## zirconium(IV) silicate (ZrSiO4) (I41/amd), P-for-Si substitution (P_Si), M_tot = 1 μ_B at q = -2, M_tot = 0 μ_B at q = -3, metastable state at q = -3
DD-r2SCAN results
remark: one charge is never the lowest (negative U); a lower electronic state was found; such values missed their lab check
vertical defect-to-conduction-band transition energy, initial charge -3: 2.01 eV
vertical emission energy for radiative capture of a hole by the defect in charge state -3: 5.67 eV

## initially clean, unterminated 4H-SiC(11-20) after adsorbing 11.2 nm⁻² of F, removal of one surface atom as SiF3(g), lateral cell area of 1.07 nm²
r2SCAN+rVV10 results
remark: not checked against measurements; a rebuilt layer, which a real surface needn't reach; an upper bound
lowest removal energy found among the sites, with any ligands supplied by the surface: 3.98 eV

## a-In-Zn-O (cation ratio In:Zn = 5:1), O atom (neighbours Zn at 2.11 Å (which has 5 O), Zn at 2.16 Å (4 O), In at 2.17 Å (5 O), In at 2.18 Å (3 O); 2.62 Å from the defect) at an O vacancy (charge 0; the missing O was bonded to 2 In and 1 Zn; nearest metals In at 1.2 Å, In at 2.1 Å, Zn at 2.2 Å, Zn at 3.1 Å and In at 3.4 Å)
HSE06 ΔSCF on r2SCAN geometries results
remark: not checked against measurements; a learned potential made the glass
O 1s XPS binding energy shift vs. the mean over O atoms in the defect-free film: -0.27 eV

## bare anatase TiO2(101), surface Ti atom (bonded to 5 O, and to N of the adsorbate; 0.6 Å below the adsorbate-free surface's top heavy atom; one of 3 alike) beside the adsorbed product of the step Ta(NMe2)5 → Ta(NMe2)4* + NMe2*, coverage 0.86 per nm²
PBEsol ΔSCF on r2SCAN+rVV10 geometries results
remark: its lab check passed, but had no case like this; the product may have lower forms; less sure, as electrons probably drifted into a level that the hole pulls down; less sure for a transition metal in a compound
Ti 2p3/2 BE shift from the substrate signal: -0.31 eV

## adsorbate-free Rh(111) surface, ordered monolayer of the sulfonic acid C18H38O3S (R-SO3H → RSO3* + ½ H2, R = octadecyl), 4.6 molecules/nm², 2 per cell
optB88-vdW on rev-vdW-DF2 geometries results
remark: not checked against measurements; noisy by about 0.05 eV
work function of the bare surface: 5.46 eV

## reaction Ru(CH2CHCHCH2)(PhEt)* + O* → Ru(CH2CHCHCH)(PhEt)* + OH* on Ru(10-15) precovered with 5.9 O per nm², 1.69 nm² cell, PhEt: ethylbenzene
r2SCAN+rVV10//rev-vdW-DF2 results
remark: the same calculation in rev-vdW-DF2 missed its lab check on clean surfaces' barriers; the layer rearranges into a higher form than its reference, and a lower one may exist; the search may have missed a lower arrangement of the layer; the clean surface's cell may differ in width
ΔE_TS relative to the clean surface (gas-phase reference for both): 1.53 eV

## hydroxylated α-Al2O3(0001) surface with 15.3 nm⁻² of bridging OH, reaction O-H* + O-Ti(OH)3* → (O)2Ti(OH)2* + H2O (condensation; following O-H* + TiCl4 → O-TiCl3* + HCl and then O-TiCl3* + H2O → O-TiCl2(OH)* + HCl and then O-TiCl2(OH)* + H2O → O-TiCl(OH)2* + HCl and then O-TiCl(OH)2* + H2O → O-Ti(OH)3* + HCl; the grafted Ti is bonded to one O and two OH of the surface), periodic cell with a 1.37 nm² cross section
r2SCAN+rVV10 results
energy of the slab's highest occupied state with respect to vacuum prior to reaction: -5.98 eV
slab LUMO energy relative to vacuum before the reaction step: -1.74 eV
change in outward dipole moment per cell from the initial surface to the transition state: 0.10 e Å

## clean Si0.5Ge0.5(001)-2×1, band of the antisymmetric Si-H stretch of SiH3 bonded to Si (one mode per cell) at the reacting site after the step SiH4(g) → SiH3* + H* (at the two atoms of one dimer (bare Si and bare Si)), 2.5 nm² cell
r2SCAN+rVV10 results
remark: not checked against measurements; the product may have lower forms
integrated IR absorption intensity per cell, polarised along the surface normal: 1.7 km/mol

## wurtzite beryllium monoxide (P63mc), interstitial Ti diffusion, path: the lowest for long-range travel within one plane, charge +2
r²SCAN results
remark: not checked against measurements
activation barrier for hopping: 1.22 eV
migration volume (positive if pressure raises the barrier): -0.6 Å3

## tetragonal (P42/nmc) Hf0.5Zr0.5O2 with uncompensated O vacancies on 1.56% of the O sites, polar-phase (111) in-plane lattice, ε_∥ = +2%, this phase in its lowest-energy epitaxial orientation, single quasirandom Hf16Zr16O63 supercell
r2SCAN+rVV10 results
remark: this method missed its lab check; the tetragonal cell is distorted, and is tetragonal only on average
relative energy (polar Pca2_1 film = 0): 33.0 meV per formula unit

## tungsten mononitride (WN) (Pm-3m), solute Ga atoms, chemical potentials bounded by the elemental phases or spontaneous vacancy formation, competing compounds not considered
optB86b-vdW on r2SCAN geometries results
remark: not checked against measurements
equilibrium activation energy for diffusion by the interstitial mechanism, relative to its most stable site (W-rich limit): 5.24 eV
equilibrium activation energy for diffusion by the interstitial mechanism, relative to its most stable site (N-rich limit): 5.24 eV

## hydroxyl-covered m-HfO2(-111) with terminal OH at 2.3/nm², bridging OH at 2.3/nm² and H2O at 2.3/nm², N atom (in C6H18N3Sn; bonded to 2 C and Sn) of the adsorbed product of the step O-H* + Sn(NMe2)4 → O-Sn(NMe2)3* + HNMe2, 0.76 nm⁻² coverage
HSE06 ΔSCF on r2SCAN+rVV10 geometries results
remark: its lab check passed, but had no case like this; the product may have lower forms
N 1s BE (vs. E_vac of the adsorbate-free surface, one-point calibration to experiment): 402.43 eV

## Si dangling bond with three N back-bonds plus an added S atom near the interface between Si3N4 and the polar faces of GaN, 1.0 Å into amorphous Si3N4 from interface 2 (N face, (000-1), of GaN)
HSE06 results
remark: one site in one model; a lower structure may be missing; the passivant also bonds to other atoms; its rebonding leaves an atom further out short of a bond; involves a charge at which the stack's own anions bond to each other; this method missed its lab check
(+1/-1) charge transition level above the VBM of GaN: 2.08 eV

## magnesium monoxide (MgO), Ti-for-Mg substitution (Ti_Mg), N↑ − N↓ equivalent to 0 μB at q = +2 and 1 μB at q = +1
HSE06 results
remark: such values missed their lab check
structural relaxation energy of the q = +2 state from the atomic positions of the q = +1 state: 1.28 eV
Huang–Rhys factor on the q = +2 potential energy surface, starting from the q = +1 structure: 16
energy of the effective phonon mode at charge +2, 1D configuration coordinate for the +2/+1 transition: 77 meV
structural relaxation energy of the q = +1 state from the atomic positions of the q = +2 state: 1.31 eV
Huang–Rhys factor on the q = +1 potential energy surface, starting from the q = +2 structure: 17
energy of the effective phonon mode at charge +1, 1D configuration coordinate for the +2/+1 transition: 75 meV

## gaseous MoO(CH3)4
ωB97X-D3(BJ) results
molecular dipole moment: 2.45 D

## amorphous Ga-Zn oxide (Ga:Zn = 5:1), O atom (bonded to 2 Ga and 1 Zn; 2.91 Å from the defect) at interstitial H (charge -1; as a hydroxyl; nearest metals Zn at 2.2 Å, Ga at 2.6 Å, Ga at 2.7 Å, Ga at 2.8 Å and Ga at 2.9 Å)
r²SCAN results
remark: not checked against measurements; a learned potential made the glass; metals trap two of the electrons; includes a lasting rearrangement of the glass; without the cell's charged background, about 0.2 eV higher per unit of positive charge; with the core hole its sign may differ
initial-state O 1s core-level binding energy shift relative to the O average in the defect-free film: -0.10 eV
defect-induced initial-state shift in the O 1s binding energy of the same atom: 0.03 eV